Th2NBiO (space group P3m1) / DFT (PBEsol) / bulk elastic modulus: 115 GPa
AgSbSn2 (space group P4/mmm) / PET-OMat-S (machine-learned potential) / bulk elastic modulus: 51 GPa
TiGe3C4 (space group #156) / DFT (PBEsol) / bulk elastic modulus: 178 GPa
Ti3Ni2Ag3 (space group P-62m) / EAM (force field) / bulk elastic modulus: 112 GPa
In2Au3Sb5 (space group R3m) / PET-MAD-S 1.6 (machine-learned potential) / bulk elastic modulus: 55 GPa
MgSc2ZrO6 (space group #146) / SevenNet-0 (machine-learned potential) / bulk elastic modulus: 157 GPa
Na2CdSnS3Se (space group #8) / DFT (PBEsol) / bulk elastic modulus: 34 GPa
Sr2Cu2MgO2Se2 (space group I4/mmm) / hybrid DFT (HSE06) / bulk elastic modulus: 76 GPa